Simulation summary

scheelite-type NaIO4 (I41/a, no. 88) by BLYP -> ion-clamped dielectric constant 3.03